Within r2SCAN meta-GGA, ScRh on α-Ga2O3(0001) is found to have an interfacial energy γ of -2.00 J/m².